Simulation summary

According to harmonic transition-state theory on r2SCAN+rVV10//rev-vdW-DF2, AlF2(ads) → AlF(ads) + F(ads) on the Ru(0001) surface (remark: the same calculation in rev-vdW-DF2 missed its lab check on barriers) has a log10 k_fwd (s⁻¹) at 200 °C of 2.3, a log10 k_fwd (s⁻¹) at 300 °C of 4.2, a log10 k_fwd (s⁻¹) at 400 °C of 5.5 and a log10(k_rev/s⁻¹) at 300 °C, per site at unit coverages of 10.6.

At the harmonic transition-state theory on r2SCAN+rVV10//rev-vdW-DF2 level, MoO(C6H6)* → Mo(C6H6)* + O* on Mo(110) with 10.7 × 10¹⁴ O atoms/cm² present beforehand (slab cell with a surface area of 1.12 nm²) (remark: the same calculation in rev-vdW-DF2 missed its lab check on clean surfaces' barriers; the layer rearranges into a higher form than its reference, and a lower one may exist; the layer has a lower arrangement that the search missed; the barrier may be far too high, as the path may not begin at the reactant's lowest pose; only an estimate, as no saddle converged; may be too fast, as any rise to the separated fragments isn't counted) shows a log10 k_fwd (s⁻¹) at 200 °C of -5.7, a log10 k_fwd (s⁻¹) at 300 °C of -2.5 and a log10 k_fwd (s⁻¹) at 400 °C of -0.2.

At the harmonic transition-state theory on optB88-vdW//rev-vdW-DF2 level, the reaction CF3C(O)2CHC(CF3)O* → CHC(CF3)O* + CF3C(O)O* on Rh(111) (remark: the same calculation in rev-vdW-DF2 missed its lab check on barriers) shows a log10 k_fwd (s⁻¹) at 200 °C of 10.0, a log10 k_fwd (s⁻¹) at 300 °C of 10.6, a log10 k_fwd (s⁻¹) at 400 °C of 11.1 and a log10(k_rev/s⁻¹) at 300 °C, per site at unit coverages of 1.1.